DFT results

Compound  Method  Remark  Result
hexagonal NdGa2(10-11)/monoclinic ScAl3N4(010) [wurtzite (11-20)]  r²SCAN+rVV10  -  minimum distance across the interface d_min 1.94 Å; interface dipole potential step ΔV 0.912 eV
monoclinic Ta2O5(100) on top of rhombohedral MoS2(0001)  r²SCAN+rVV10 with HSE06 band edges  -  band offset VBM(film) − VBM(substrate) -3.02 eV; band offset CBM(film) − CBM(substrate) 0.258 eV
Gd3Si5/Si(111) Schottky junction  r²SCAN with HSE06 band edges  4f levels left out  electron barrier height 0.241 eV; hole barrier height 0.878 eV
vertical YOI/BiOI heterostructure of monolayers  r²SCAN+rVV10 with HSE06 band edges  this method failed a lab check: barrier for holes  band offset VBM(bottom layer) − VBM(top layer) 0.0575 eV
In0.5Ga0.5Sb/In0.6875Al0.3125As0.5Sb0.5 on GaSb(001)  HSE06+SOC  -  band offset CBM(second layer) − CBM(first layer) -0.138 eV; band offset VBM(first layer) − VBM(second layer) 0.484 eV; calculated E_g(first layer) 0.328 eV; calculated E_g(second layer) 0.674 eV
hexagonal TlInS2(0001) on top of anosovite-type Ta3N5(001)  r²SCAN+rVV10 with HSE06 band edges  -  band offset VBM(film) − VBM(substrate) 0.635 eV; band offset CBM(film) − CBM(substrate) -0.817 eV
InP/Zn0.625Cd0.375Se on InP(110)  HSE06+SOC  this method failed a lab check: barrier for electrons  band offset CBM(second layer) − CBM(first layer) -0.0279 eV
vertical MgI2/GeI2 heterostructure of monolayers  r²SCAN+rVV10  -  interlayer binding energy 9.29 meV Å⁻²; interlayer distance d 3.85 Å; potential step due to the interface dipole -0.0244 eV